Computed values

When BeCd3Te4 [Cm, no. 8] is calculated with r²SCAN-L, the cell volume per atom is 31.9 A^3/atom.
We ran hybrid DFT (HSE06) on SiGeO4 [Cm] and found that its density is 2.717 g/cm³, its ⟨dNN⟩ is 1.644 angstrom, its unit cell dimension a is 10.20 angstrom, its b is 8.948 angstrom, its lattice constant c is 5.068 angstrom and its conventional unit cell angle β is 119.5 degrees.